{"formula": "SnSeN2S", "sg": "I-4m2", "case": "uniaxial strain ε = +1% along [110]", "xc": "PBEsol", "mean lateral strain ε_lat [%]": -0.309}